Simulation summary

| compound | space group | functional | width of the photon-energy range with hyperbolic dispersion [eV] | interband ε_2 averaged over 800–2500 nm |
|---|---|---|---|---|
| tetragonal La₂Sc₂O | P4/mmm | r2SCAN | 0.00 | 33 |
| monoclinic SrMg₃Pt₂ | C2/m | r2SCAN | 0.00 | 43 |